Calculated properties

Crystal & Functional & Closest atomic contact across the interface [Å] & Potential step due to the interface dipole [eV] \\
\hline
Sb₂Te (0001) [P3̄m1]/strontium titanate (110) [Pm3̄m] junction & r2SCAN+rVV10 & 3.11 & 0.16 \\
scandium trialuminide (110) [Pm3̄m]/calcium oxide (100) [Fm3̄m] junction & r2SCAN+rVV10 & 2.08 & 2.27 \\
hafnium nitride (100) [Fm3̄m]/calcium fluoride (111) [Fm3̄m] junction & r2SCAN+rVV10 & 2.28 & 0.77 \\
discandium carbide (0001) [P3̄m1]/PZT 50/50 (100) [I4mm] [perovskite (110)] junction & r2SCAN+rVV10 & 2.07 & 0.82 \\
ThGe (100) [Fm3̄m]/potassium hexachlorostannate (100) [Fm3̄m] junction & r2SCAN+rVV10 & 2.90 & 0.55 \\
discandium carbide (0001) [P3̄m1]/gallium oxide (0001) [R3̄c] junction & r2SCAN+rVV10 & 2.46 & 1.73 \\
strontium (0001) [P6₃/mmc]/Ba₄As₂O (001) [I4/mmm] junction & r2SCAN+rVV10 & 3.12 & 0.94 \\
LaMg₃ (100) [Fm3̄m]/zinc tungstate (110) [P2/c] junction & r2SCAN+rVV10 & 1.97 & -2.58 \\